{"formula": "amorphous In-Ga-Zn oxide (In:Ga:Zn = 1:1:2)", "case": "O atom (bonded to 1 In and 3 Zn; 3.07 Å from the defect) at interstitial H (charge -1; as a hydroxyl; nearest metals Zn at 2.3 Å, Zn at 2.4 Å, In at 2.5 Å, Ga at 2.6 Å and Ga at 2.8 Å)", "xc": "r²SCAN", "remark": "not checked against measurements; a learned potential made the glass; it may ionize in a larger cell; metals trap two of the electrons, and in HSE06 such forms are almost never as stable as charge +1; without the cell's charged background, about 0.2 eV higher per unit of positive charge; with the core hole its sign may differ", "initial-state chemical shift of the O 1s binding energy from its mean in the defect-free film [eV]": -0.36, "initial-state O 1s core-level shift (CLS) from the same atom's binding energy in the pristine structure [eV]": 0.08}
{"formula": "carbon (C)", "sg": "No. 227", "case": "ordered alloy with Ga on 1 of 16 C sites, C15Ga (F-43m), uncharged cell, pure shear stress on (111) along [11-2], other stresses zero", "xc": "RPBE", "true shear stress τ at γ = 21% [GPa]": 47.5, "true shear stress τ at γ = 21.9% [GPa]": 47.6, "true shear stress τ at γ = 22.4% [GPa]": 47.6, "true shear stress τ at γ = 22.8% [GPa]": 47.4, "true shear stress τ at γ = 23.2% [GPa]": 46.3}